compound  space group  system  functional  remark  result
chalcopyrite BeGeN<sub>2</sub>  -  manganese dopant on a germanium site (Mn<sub>Ge</sub>), in equilibrium with the phases into which the crystal would decompose  r²SCAN with HSE06 band edges  -  formation energy (charge +3, Fermi level at VBM) 0.35 eV; formation energy (charge +2, Fermi level at VBM) -0.11 eV; formation energy (charge +1, Fermi level at VBM) -0.17 eV
HfZrO4  P21  N on O's site, site 2a at 0.43 0.14 0.37, in the growth that favours it most  r²SCAN with HSE06 band edges  further charges may be stable  formation energy (charge +2, Fermi level at VBM) -1.12 eV; formation energy (charge +1, Fermi level at VBM) 0.56 eV
1T-HfS<sub>2</sub>  -  vanadium dopant on a hafnium site, in the growth that favours it most  r²SCAN+rVV10 with HSE06 band edges  -  formation energy (charge +1, Fermi level at VBM) 0.45 eV; formation energy (charge 0, Fermi level at VBM) 0.75 eV
monoclinic Rb<sub>2</sub>YScTe<sub>4</sub>  P2/m  manganese dopant on a scandium site (Mn<sub>Sc</sub>), in the growth that favours it most  r²SCAN+rVV10 with HSE06 band edges  -  formation energy (charge +1, Fermi level at VBM) 0.87 eV; formation energy (charge 0, Fermi level at VBM) 0.94 eV
trigonal MgZn<sub>2</sub>N<sub>2</sub>  P-3m1  aluminum dopant on a zinc site (Al<sub>Zn</sub>), in equilibrium with the phases into which the crystal would decompose  r²SCAN with HSE06 band edges  -  formation energy (charge +1, Fermi level at VBM) -0.58 eV
3C-SiC  -  interstitial boron (B<sub>i</sub>), in the growth that favours it most  r²SCAN with HSE06 band edges  further charges may be stable  formation energy (charge +3, Fermi level at VBM) 1.16 eV; formation energy (charge +2, Fermi level at VBM) 2.55 eV; formation energy (charge +1, Fermi level at VBM) 4.25 eV; formation energy (charge 0, Fermi level at VBM) 6.44 eV
triclinic Ti<sub>2</sub>O(PO<sub>4</sub>)<sub>2</sub>  P-1  tantalum dopant on a titanium site (Ta<sub>Ti</sub>), site 2i at 0.28 0.77 0.15, in the growth that favours it most  r²SCAN with HSE06 band edges  further charges may be stable  formation energy (charge 0, Fermi level at VBM) 0.39 eV
tetragonal perovskite SrZrO<sub>3</sub>  -  niobium dopant on a zirconium site (Nb<sub>Zr</sub>), in the growth that favours it most  r²SCAN with HSE06 band edges  The perfect crystal gains by a distortion that a defect or a carrier set off in another calculation, so it is probably unstable at 0 K, and these numbers are for the undistorted form  formation energy (charge +1, Fermi level at VBM) -4.03 eV; formation energy (charge 0, Fermi level at VBM) 0.45 eV; formation energy (charge -1, Fermi level at VBM) 5.22 eV; formation energy (charge -2, Fermi level at VBM) 10.41 eV
monoclinic Ti<sub>3</sub>O<sub>3</sub>N<sub>2</sub>  Cm  native titanium interstitial (Ti<sub>i</sub>), in equilibrium with the phases into which the crystal would decompose  r²SCAN with HSE06 band edges  -  formation energy (charge +4, Fermi level at VBM) -6.88 eV; formation energy (charge +2, Fermi level at VBM) -2.47 eV
orthorhombic TiSn<sub>3</sub>O<sub>8</sub>  Immm  aluminum dopant on a tin site (Al<sub>Sn</sub>), site 2b at 0 0.5 0.5, in the growth that favours it most  r²SCAN with HSE06 band edges  -  formation energy (charge 0, Fermi level at VBM) 2.01 eV
triclinic CaHfTi<sub>2</sub>O<sub>7</sub>  P-1  hafnium on the titanium site (Hf<sub>Ti</sub>), site 2i at 0.08 0.48 0.25, in the growth that favours it most  r²SCAN with HSE06 band edges  further charges may be stable  formation energy (charge 0, Fermi level at VBM) 0.43 eV
trigonal BaGe<sub>4</sub>O<sub>9</sub>  P321  aluminum dopant on a germanium site (Al<sub>Ge</sub>), site 1a at 0 0 0, in the growth that favours it most  r²SCAN with HSE06 band edges  The perfect crystal gains by a distortion that a defect or a carrier set off in another calculation, so it is probably unstable at 0 K, and these numbers are for the undistorted form  formation energy (charge 0, Fermi level at VBM) 1.62 eV; formation energy (charge -1, Fermi level at VBM) 3.25 eV
orthorhombic Ba<sub>4</sub>Ti<sub>3</sub>O<sub>10</sub>  Fmm2  carbon dopant on an oxygen site (C<sub>O</sub>), site 8d at 0.24 0 0.27, in the growth that favours it most  r²SCAN with HSE06 band edges  further charges may be stable  formation energy (charge +4, Fermi level at VBM) -6.68 eV; formation energy (charge +3, Fermi level at VBM) -3.95 eV; formation energy (charge +1, Fermi level at VBM) 1.34 eV
cubic BaZn<sub>3</sub>Sn<sub>4</sub>O<sub>12</sub>  Im-3  antimony dopant on a tin site (Sb<sub>Sn</sub>), in the growth that favours it most  r²SCAN with HSE06 band edges  further charges may be stable  formation energy (charge 0, Fermi level at VBM) 0.30 eV
monoclinic Ca<sub>4</sub>Nb<sub>2</sub>O<sub>9</sub>  P2<sub>1</sub>/c  calcium on the niobium site (Ca<sub>Nb</sub>), site 4e at 0.33 0.51 0.16, in the growth that favours it most  r²SCAN with HSE06 band edges  -  formation energy (charge +3, Fermi level at VBM) -0.36 eV; formation energy (charge +2, Fermi level at VBM) 1.05 eV; formation energy (charge 0, Fermi level at VBM) 4.24 eV; formation energy (charge -1, Fermi level at VBM) 5.63 eV; formation energy (charge -2, Fermi level at VBM) 7.95 eV; formation energy (charge -3, Fermi level at VBM) 9.96 eV
scheelite-type CaMoO<sub>4</sub>  I4<sub>1</sub>/a  niobium dopant on a molybdenum site (Nb<sub>Mo</sub>), in the growth that favours it most  r²SCAN with HSE06 band edges  further charges may be stable  formation energy (charge +1, Fermi level at VBM) 0.64 eV; formation energy (charge 0, Fermi level at VBM) 1.77 eV; formation energy (charge -1, Fermi level at VBM) 3.21 eV
monoclinic InNbO<sub>4</sub>  P2/c  niobium on the indium site (Nb<sub>In</sub>), in the growth that favours it most  r²SCAN with HSE06 band edges  -  formation energy (charge +2, Fermi level at VBM) -7.05 eV; formation energy (charge +1, Fermi level at VBM) -3.24 eV; formation energy (charge 0, Fermi level at VBM) 0.96 eV
cubic Sr<sub>2</sub>NF  Fd-3m  vacancy on the fluorine sublattice (V<sub>F</sub>), in the growth that favours it most  r²SCAN with HSE06 band edges  -  formation energy (charge +1, Fermi level at VBM) -0.77 eV; formation energy (charge 0, Fermi level at VBM) 0.22 eV
orthorhombic Ba<sub>3</sub>Al<sub>2</sub>F<sub>12</sub>  Pnnm  titanium dopant on an aluminum site (Ti<sub>Al</sub>), in the growth that favours it most  r²SCAN with HSE06 band edges  -  formation energy (charge 0, Fermi level at VBM) 0.09 eV
orthorhombic MgSnN<sub>2</sub>  Pna2<sub>1</sub>  oxygen dopant on a nitrogen site (O<sub>N</sub>), site 4a at 0.08 0.62 0.38, in equilibrium with the phases into which the crystal would decompose  r²SCAN with HSE06 band edges  -  formation energy (charge +1, Fermi level at VBM) -0.36 eV
columbite-type ZnV<sub>2</sub>O<sub>6</sub>  -  aluminum dopant on a zinc site (Al<sub>Zn</sub>), in the growth that favours it most  r²SCAN with HSE06 band edges  further charges may be stable  formation energy (charge 0, Fermi level at VBM) 0.98 eV
Ba3HfF10  Cmcm  Ba on Hf's site, in the growth that favours it most  r²SCAN with HSE06 band edges  -  formation energy (charge -2, Fermi level at VBM) 7.81 eV
triclinic Sc<sub>11</sub>Nb<sub>3</sub>O<sub>24</sub>  P1  chlorine dopant on an oxygen site (Cl<sub>O</sub>), site 1a at 0.47 0.15 0.01, in the growth that favours it most  r²SCAN with HSE06 band edges  further charges may be stable  formation energy (charge +1, Fermi level at VBM) -1.80 eV
tetragonal Nb<sub>9</sub>O<sub>21</sub>(PO<sub>4</sub>)  I-4  vacancy on the niobium sublattice (V<sub>Nb</sub>), site 8g at 0.11 0.67 -0.0, in the growth that favours it most  r²SCAN with HSE06 band edges  By its imaginary polar vibration the perfect crystal would distort at 0 K, and these numbers are for the undistorted form  formation energy (charge +1, Fermi level at VBM) 5.17 eV; formation energy (charge 0, Fermi level at VBM) 6.25 eV; formation energy (charge -1, Fermi level at VBM) 7.85 eV; formation energy (charge -2, Fermi level at VBM) 10.78 eV; formation energy (charge -5, Fermi level at VBM) 16.11 eV
tetragonal Ba<sub>4</sub>Zr<sub>3</sub>O<sub>10</sub>  I4/mmm  chlorine dopant on an oxygen site (Cl<sub>O</sub>), site 4e at 0 0 0.21, in the growth that favours it most  r²SCAN with HSE06 band edges  further charges may be stable  formation energy (charge 0, Fermi level at VBM) 1.99 eV
rhombohedral Sb<sub>2</sub>TeSe<sub>2</sub>  R3m  fluorine dopant on a selenium site (F<sub>Se</sub>), site 3a at 0 0 0.83, in the growth that favours it most  r²SCAN+rVV10 with HSE06 band edges  -  formation energy (charge -1, Fermi level at VBM) 1.72 eV
tetragonal SrHfO<sub>3</sub>  I4/mcm  aluminum dopant on a hafnium site (Al<sub>Hf</sub>), in the growth that favours it most  r²SCAN with HSE06 band edges  further charges may be stable; The perfect crystal gains by a distortion that a defect or a carrier set off in another calculation, so it is probably unstable at 0 K, and these numbers are for the undistorted form  formation energy (charge 0, Fermi level at VBM) 1.59 eV; formation energy (charge -1, Fermi level at VBM) 2.76 eV
pucherite (BiVO<sub>4</sub>)  -  native vanadium interstitial, in the growth that favours it most  r²SCAN with HSE06 band edges  further charges may be stable  formation energy (charge +1, Fermi level at VBM) -0.78 eV
ReO3-type ScF<sub>3</sub>  -  oxygen dopant on a fluorine site (O<sub>F</sub>), in the growth that favours it most  r²SCAN with HSE06 band edges  -  formation energy (charge +2, Fermi level at VBM) -1.05 eV; formation energy (charge +1, Fermi level at VBM) 0.07 eV
2H-AlN  -  interstitial titanium (Ti<sub>i</sub>), in the growth that favours it most  r²SCAN with HSE06 band edges  -  formation energy (charge +3, Fermi level at VBM) -1.26 eV; formation energy (charge +2, Fermi level at VBM) 1.10 eV
antiperovskite K<sub>3</sub>OI  -  fluorine dopant on an oxygen site (F<sub>O</sub>), in the growth that favours it most  r²SCAN+rVV10 with HSE06 band edges  further charges may be stable  formation energy (charge +1, Fermi level at VBM) -1.49 eV; formation energy (charge 0, Fermi level at VBM) 0.81 eV
Ca3MgO4  Cmmm  V on Mg's site, in the growth that favours it most  r²SCAN with HSE06 band edges  Its formation energy is below zero at every Fermi level, so either the crystal takes up this defect in bulk, or a competing phase that would limit it isn't listed  formation energy (charge +3, Fermi level at VBM) -7.17 eV; formation energy (charge +2, Fermi level at VBM) -5.74 eV; formation energy (charge +1, Fermi level at VBM) -3.46 eV; formation energy (charge 0, Fermi level at VBM) -0.25 eV